Within PET-MAD-S 1.6 (machine-learned potential), AlGa4PAs4 [R3m] is found to have a Hill-averaged shear modulus GH of 41.79 GPa, a VRH Young's modulus of 103.8 GPa, a C11 of 130.6 GPa, a C12 of 39.17 GPa, a C13 of 31.02 GPa and a C33 of 139.9 GPa. tetragonal GeSi7 [P-4m2, No. 115] was studied in DFT-PBEsol (remark: without LO-TO splitting), where its ω_max(Γ) equals 499 cm^-1. Within DFT-HSE06, orthorhombic AgSbSe [Pnma, No. 62] (uniaxial strain ∥ [001]: -0.8%) is found to have a calculated band gap of 0.68 eV. Within DFT-r2SCAN, Hf2VTiO8 [C222] is found to have a density of 6.472 g/cm^3, a mean nearest-neighbor separation of 1.960 Å, a unit cell dimension a of 5.471 Å, a b-axis lattice constant of 10.00 Å, a length of lattice vector c of 5.474 Å and an average V-site bond length (6 nearest neighbors) of 1.949 Å. trigonal Ge3Si2C [P3m1, No. 156] was studied in GFN1-xTB (tight binding), where its V/N equals 19.8 Å³/atom. Within PBEsol+D3(BJ), tetragonal Rb2CdPbTe4 [P42/mcm, No. 132] (remark: doubtful: it includes the strain energy of another functional's geometry) is found to have a ΔE vs. I-42m order of 16.23 meV/atom. trigonal InAlWSe6 [P-31c, No. 163] was studied in r²SCAN+rVV10, where its DOS near EF (about ±0.4 eV) equals 0.416 states/eV per atom. NiAu5 [C2/m] was studied in PET-OMat-S (machine-learned potential), where its V/N equals 16.8 Å³/atom. tetragonal Pd5CuSn4 [P4/mmm, No. 123] was studied in PET-OMat-S (machine-learned potential), where its minimum optical phonon frequency ω_min at the Γ point (imaginary modes negative) equals 24.13 cm^-1. tetragonal TiNbN2 [P4/mmm, No. 123] (-1.6% isotropic strain within the (001) plane) was studied in DFT (LDA), where its DOS near EF (about ±0.2 eV) equals 0.460 states/eV per atom, its average electron speed at the Fermi level equals 7.733 10⁵ m/s and its average of the two in-plane principal stresses (tension taken as positive) equals -14.03 GPa. Within WC, WSi [P213] is found to have a DOS near EF (about ±0.2 eV) of 0.583 states/eV per atom. Ti3Cu2In3 [P-62m] (+1.6% biaxial strain in the (0001) plane) was studied in rVV10, where its V/N equals 18.1 Å³/atom.